DFT results

Q: What does PBEsol on HSE06 geometries give for a pair made of a calcium-on-aluminum substitution and a lanthanum-on-aluminum substitution in sapphire (Al2O3) (charge 0, spin 1/2, about C1 symmetry, nucleus: Al with 6 O at 1.80 to 1.99 Å, 1.96 Å from the atom with the most spin) (remark: the isotropic part lacks core polarization)?
A: The isotropic ²⁷Al hyperfine coupling a is -12.5 MHz and the axial ²⁷Al hyperfine coupling b (A∥ = a + 2b) is 0.62 MHz.

Task: estimate the HSE result for a pair made of a carbon-on-nitrogen substitution and a zinc-on-aluminum substitution in w-AlN (charge -1, spin 1/2, about C3v symmetry, nucleus: Al with 4 N at 1.89 to 1.93 Å, 2.86 Å from the atom with the most spin) (remark: the isotropic part lacks core polarization).
Answer: isotropic ²⁷Al hyperfine coupling a -2.09 MHz and axial ²⁷Al hyperfine coupling b (A∥ = a + 2b) 0.47 MHz